With r2SCAN meta-GGA, we obtain for LiLuIn2 in Fm-3m a cell volume per atom of 22.6 Å³/atom. Calculations on Sc2Se3 in P-31m with r2SCAN meta-GGA yield a static dielectric constant κ of 23.0.